DFT results

crystal & space group & method & bulk modulus [GPa] \\
\hline
tetragonal TaNiAl2 & I-4m2, no. 119 & MACE-MPA-0 (machine-learned potential) & 156 \\